crystal  symmetry  case  method  result
In3Ga4SbAs6  R3m  (0001)-plane biaxial strain: +2%, cell clamped out of plane  PBEsol  strain energy 8.404 meV per atom; half-trace of the in-plane stress tensor (compression negative) 2.579 GPa
Al4B2N2As3P  P1  at 15 GPa  PET-OMAD-S (machine-learned potential)  V/N 13.3 Å^3/atom
Mg4CuGa  I422  under an applied pressure of 8 GPa  PBEsol  reflectance at 589 nm 80.16 %; real part of the complex refractive index at 589 nm 1.692; extinction coefficient κ (λ = 589 nm) 5.182; real part of the complex refractive index at 193 nm 0.352; extinction coefficient κ (λ = 193 nm) 1.710
NbW4  I4/m  -  MS-B86bl  density of states within about 0.2 eV of the Fermi energy 0.383 states/eV per atom